DFT results

- Cu$_{3}$VTe$_{3}$Se(10-11) slab (space group No. 160), terminated by half a layer of Cu, with 2 Te beneath, from the bulk band edges: r2SCAN meta-GGA valence band maximum below the vacuum level 4.21 eV
- Ga$_{7}$BN$_{8}$(001) slab (space group No. 8), GaBN$_{2}$-terminated, with Ga$_{2}$N$_{2}$ beneath, from the bulk band edges: r2SCAN meta-GGA valence band maximum below the vacuum level 6.16 eV
- Zn3(AsO4)2 (space group P21/c), (010) surface, ending in half a plane of Zn over O, from the bulk band edges: HSE06 hybrid DFT valence band maximum below the vacuum level 8.31 eV
- Sr2Zn2As3 (space group C2/m), (001) surface, ending in Sr over As, from the bulk band edges: r2SCAN meta-GGA valence band maximum below the vacuum level 3.08 eV